tetragonal K2GaAlTe4 in I-42m by r²SCAN+rVV10 → total magnetic moment per atom 0.00 μ_B/atom
ScO(OH) in I4/m by r2SCAN meta-GGA → total magnetic moment per atom 0.00 μ_B/atom
Mn2Fe6N9H in R3m by r2SCAN meta-GGA → total magnetic moment per atom 0.00 μ_B/atom
monoclinic Be2InAsTe2 in Cc by r²SCAN+rVV10 → total magnetic moment per atom 0.00 μ_B/atom